crystal	symmetry	system	theory	remark	result
formation of Sc(CH<sub>3</sub>CH(CH<sub>2</sub>)CH<sub>3</sub>)Cl<sub>2</sub>* and Al(CH<sub>3</sub>CH(CH<sub>2</sub>)CH<sub>3</sub>)2Cl* from ScCl<sub>2</sub>* and Al(CH<sub>3</sub>CH(CH<sub>2</sub>)CH<sub>3</sub>)3Cl* on the Al/Sc-terminated Al<sub>3</sub>Sc(111) slab	-	-	r²SCAN+rVV10//rev-vdW-DF2	the same calculation in rev-vdW-DF2 missed its lab check; the saddle is only one stage's, and another may be higher; DFT didn't follow the whole path	E<sub>act</sub> vs. separately adsorbed reactants 0.33 eV
α-cristobalite SiO2(101) with 4.9 single silanols per nm²	-	reaction O-Hf(NEtMe)3* + OH → O-Hf(NEtMe)2(OH)* + NEtMe (ligand's substitution by a radical; following O-H* + Hf(NEtMe)4 → O-Hf(NEtMe)3* + HNEtMe; the grafted Hf is bonded to one O and one OH of the surface), 1.63 nm² cell	RPBE//r²SCAN+rVV10	not checked against measurements	E<sub>rxn</sub> (separated products vs. separated reactants) -2.37 eV
polar o-ZrO<sub>2</sub> with 6.25% of the cations replaced by Sc and 1.56% of the O sites left vacant as compensation	-	(111) layer, +2% biaxial strain, one quasi-random Zr<sub>30</sub>Sc<sub>2</sub>O<sub>63</sub> structure, lowest polarization-inversion path found with no constraint on the path, 32 formula units	HSE06 on r²SCAN+rVV10 geometries	-	theoretical bandgap energy (at the transition state) 5.27 eV
chlorine interstitial (Cl_i) in a-In-Ga-Zn-O with In:Ga:Zn = 1:1:2	-	average over sites, Fermi energy at the conduction band bottom, with respect to ½Cl<sub>2</sub>	HSE06 (relaxed in HSE06)	a learned potential made the glass; not checked against measurements	defect formation energy, q = -1 -1.01 eV
NH<sub>2</sub>/H-terminated Si(100)-(2×1) (one of each per dimer, all NH<sub>2</sub> on the same side of the dimer row)	-	band of the antisymmetric deformation of CH3 bonded to Si (6 modes per cell) at the reacting site after the step N-H* + SiMe3(NMe2) → N-SiMe3* + HNMe2, computational cell 1.2 nm² in area	rev-vdW-DF2	the product may have lower forms	mean harmonic wavenumber weighted by IR intensity 1403 cm-1
Li-P co-doped wurtzite GaN with 8.33% Li and 8.33% P on the cation sites	-	zero pressure, one Ga<sub>40</sub>Li<sub>4</sub>P<sub>4</sub>N<sub>48</sub> SQS, single-domain state	DFT (PBEsol)	the same calculation in r2SCAN+rVV10 missed its lab check	piezoelectric coefficient d<sub>31</sub> -1.5 pm/V; piezoelectric coefficient d<sub>15</sub> -3.2 pm/V
the reaction CHCHC* + O* → CCHC* + OH* on Rh(211)	-	-	harmonic transition-state theory on r²SCAN+rVV10//rev-vdW-DF2	the same calculation in rev-vdW-DF2 missed its lab check on barriers; a much lower path may exist; the slab's lower magnetic state isn't used	log₁₀(k<sub>1</sub>/s⁻¹), forward step, per site with θ = 1 for each adsorbed reactant, T = 200 °C -2.7; log₁₀(k<sub>1</sub>/s⁻¹), forward step, per site with θ = 1 for each adsorbed reactant, T = 300 °C 0.1; log₁₀(k<sub>1</sub>/s⁻¹), forward step, per site with θ = 1 for each adsorbed reactant, T = 400 °C 2.0; log10 of the reverse rate constant in s⁻¹ at 300 °C, per site at unit coverages 1.0
cubic zinc-blende GaN with 2.08% of the cations substituted by Li and 4.17% by Zr	-	relaxed lattice parameters and positions (zero stress), one Ga<sub>45</sub>Zr<sub>2</sub>LiN<sub>48</sub> SQS, no configurational averaging	DFT-LDA	not checked against measurements	relative energy (wurtzite phase = 0) 21.3 meV per formula unit
cubic nickel monoaluminide (NiAl)	Pm-3m	Mn-for-Ni substitution (Mn<sub>Ni</sub>)	DFT (r2SCAN)	it's magnetic in only some functionals	Ω<sub>rel</sub> (supercell size: 216 sites) 4.9 Å³; d<sub>min</sub>(defect–Al) 2.55 Å; Q<sub>Bader</sub>(Mn), defect atom -0.76 e; on-site magnetic moment of the Mn point defect, component along the net moment of the supercell 3.13 Bohr magnetons
dangling bond on a Si atom back-bonded to three Si, near the interface between SiO<sub>2</sub> and Si-strained Si<sub>0.75</sub>Ge<sub>0.25</sub>(001)	-	0.8 Å into the Si0.75Ge0.25 from interface 2, total charge 0, reaction: Si-H → bare Si + H on a nearby anion	HSE06 + transition-state theory with a kT/h prefactor	one path at one site in one model; this method missed its lab check	log10 of the ZPE-corrected forward rate constant in s⁻¹ at 125 °C -22.2; log10 of the ZPE-corrected forward rate constant in s⁻¹ at 400 °C -7.6
hydrogen-passivated (2×1) reconstruction of the germanium (001) surface, outside the reaction site	-	reaction SiCl4(g) → SiCl3* + Cl* (dissociative adsorption) at the two atoms of one dimer (bare Ge and bare Ge), slab model with a 2.56 nm² lateral cell	rev-vdW-DF2//r²SCAN+rVV10	r2SCAN+rVV10 missed its lab check on barriers	E<sub>a</sub> from the adsorbed state 0.51 eV; TS energy vs. separated reactants 0.11 eV; reverse barrier 1.60 eV; max(E<sub>j</sub> − E<sub>i</sub>) over all states i and later states j of the reaction path 0.51 eV
CuAu-ordered GaAlAs2	P-4m2	Na on Ga's site, an ordered alloy	hybrid DFT (HSE06)	-	distance between Na and its nearest neighbor As in the 0 charge state 2.69 Å; sodium displacement from the lattice site in the 0 charge state 0.32 Å; distance between Na and its nearest neighbor As in the -1 charge state 2.66 Å; sodium displacement from the lattice site in the -1 charge state 0.20 Å; distance between Na and its nearest neighbor As in the -2 charge state 2.63 Å; sodium displacement from the lattice site in the -2 charge state 0.03 Å
amorphous In-Ga mixed oxide with a molar In-to-Ga ratio of 3:1	-	O atom (bonded to 4 In; 3.58 Å from the defect) at interstitial H (charge -1; as a hydroxyl; nearest metals In at 2.5 Å, In at 2.5 Å, In at 2.8 Å, In at 3.0 Å and In at 3.1 Å)	DFT (r2SCAN)	not checked against measurements; a learned potential made the glass; it may ionize in a larger cell; metals trap two of the electrons, and in HSE06 such forms are almost never as stable as charge +1; includes a lasting rearrangement of the glass; without the cell's charged background, about 0.2 eV higher per unit of positive charge; with the core hole its sign may differ	initial-state contribution to the O 1s binding energy shift from the average over O atoms in the defect-free film -0.09 eV; initial-state ΔBE(O 1s) vs. the same atom without the defect 0.07 eV
clean GaN(0001)-2×2 with Ga adatoms	-	neutral O atom on N's site, 1.05 nm² cell	HSE06-D3(BJ)//r²SCAN+rVV10	r2SCAN+rVV10 missed its lab check; may include the trapping of the dopant's carrier; the polar slab has an unscreened field	segregation energy from the 6th to the 2nd atomic layer, negative if favorable -1.75 eV; segregation energy from layer 6 to layer 4, negative if favorable -0.31 eV
amorphous Ga-Zn oxide (Ga:Zn = 2:1)	-	Zn atom (bonded to 5 O; 3.13 Å from the defect) at an O vacancy (charge +2; the missing O was bonded to 3 Ga; nearest metals Ga at 2.0 Å, Ga at 2.2 Å, Ga at 2.4 Å, Zn at 3.1 Å and Ga at 3.1 Å)	LAK on r²SCAN geometries	such values missed their lab check; a learned potential made the glass	QCC C_Q for Zn-67 14.8 MHz
P42/nmc tetragonal Hf<sub>0.5</sub>Zr<sub>0.5</sub>O<sub>2</sub>, Sr on 9.38% of cation sites, compensating O vacancies on 4.69% of O sites	-	relaxed lattice parameters and positions (zero stress), one Zr<sub>15</sub>Hf<sub>14</sub>Sr<sub>3</sub>O<sub>61</sub> SQS, no configurational averaging	r²SCAN+rVV10	the tetragonal cell is distorted, and is tetragonal only on average; nearer to cubic than to tetragonal	theoretical density 7.838 g/cm³
Si–Si bond oxidation by HO<sub>2</sub>⁻ in water at a SiH<sub>2</sub>-Si edge site of the H-capped Si10 cage cluster modeling Si(100)	-	3 extra explicit H2O, [etchant] = 1 M, multistep oxidation pathway	ωB97M-V/SMD//B3LYP-D4	this method missed its lab check	electronic energy of the entrance-channel complex relative to the separated-reactant asymptote -34.1 kJ mol⁻¹; ΔE‡_el (separated reactants → TS1, Si-O bond formation) -22.2 kJ mol⁻¹; ΔE<sub>elec</sub> of the intermediate (adduct) vs. separated reactants -47.5 kJ mol⁻¹; electronic energy of the second transition state relative to the separated reactants (Si-O forms, Si-Si breaks and O-O breaks) -12.3 kJ/mol; product complex (PC) electronic energy relative to infinitely separated reactants -520.7 kJ mol⁻¹
gaseous InMe(SiMe3)⁺	-	singlet, cation of: methyl(trimethylsilyl)indium	ωB97X-D3(BJ)	-	q<sub>Hirshfeld</sub>(In) 0.74 e; q<sub>Hirshfeld</sub>(CH₃) -0.05 e; Hirshfeld charge on the trimethylsilyl ligand 0.31 e
amorphous Ta2O5 with 4.7 OH per nm²	-	reaction O-H* + Ru(tmm)(CO)3 → O-Ru(CO)3(tmm·H)* (Ru(tmm)(CO)3 = tricarbonyl(trimethylenemethane)ruthenium) at a full inhibitor layer of acetylacetone (enol) (bound by Hacac + OH* → C5H7O2* + H2O; 3.1 per nm²), 1.27 nm² cell, gas at 10 Pa	transition-state theory on rev-vdW-DF2//r²SCAN+rVV10	not checked against measurements; one patch of a glass that a learned potential made; the slab has a lower form; with estimated vibrations	activation energy for reaction out of the adsorbed state from the Arrhenius equation at 250 °C 1.80 eV; log10 of the first-order rate constant for reaction of the adsorbed species, in s⁻¹, at 250 °C -4.4; log10 of the backward rate constant (s⁻¹) at 250 °C 4.9; log10 of forward reaction events per site per second at 250 °C, disregarding the reverse reaction -12.8
cubic cobalt disilicide (CoSi<sub>2</sub>)	Fm-3m	free-standing (110) nanofilm (thickness 1.88 nm), 10 ML thick	DFT (r2SCAN)	not checked against measurements	energy per atom relative to the bulk crystal at 0 K 0.160 eV per atom; excess energy per unit nominal surface area at 0 K 1.93 J/m2
pseudomorphic Pt on TiN(111) with 1 ML O in place of the next N layer	-	-	RPBE	the same calculation in r2SCAN+rVV10 missed its lab check on wetting; an idealized termination	energy cost per atom of growing monolayer 3 from strain-free bulk metal 0.03 eV
a-In–Ga–Zn–O with cation ratio In:Ga:Zn = 1:3:2	-	O atom (bonded to 2 Ga and 1 Zn; to 1 In, 2 Ga and 1 Zn without the defect; 2.85 Å from the defect) at interstitial H (charge -1; as a hydroxyl; nearest metals Ga at 2.4 Å, Zn at 2.5 Å, In at 3.1 Å, Ga at 3.4 Å and Zn at 3.7 Å)	HSE06 on r²SCAN geometries	such values missed their lab check; a learned potential made the glass; it may ionize in a larger cell; metals trap two of the electrons, and in HSE06 such forms are almost never as stable as charge +1	C_Q (e²qQ/h) of ¹⁷O 4.76 MHz
zinc blende Al0.75Sc0.25N with P on 8.33% of the anion sites	-	relaxed lattice parameters and positions (zero stress), one Al<sub>36</sub>Sc<sub>12</sub>P<sub>4</sub>N<sub>44</sub> SQS, no configurational averaging	HSE06 on r²SCAN+rVV10 geometries	this method missed its lab check	theoretical bandgap energy (counting any defect levels) 2.68 eV
SiHCl<sub>3</sub>* → SiHCl<sub>2</sub>* + Cl* on the Si-terminated (10-11) surface of hexagonal MoSi<sub>2</sub>	-	-	rev-vdW-DF2	this method missed its lab check; the saddle is mainly another motion than the bond's breaking; further bonds break past the saddle	barrier height from the adsorbed reactant to the transition state 0.35 eV; transition-state level on the energy profile, with the gas-phase reactant as zero -0.06 eV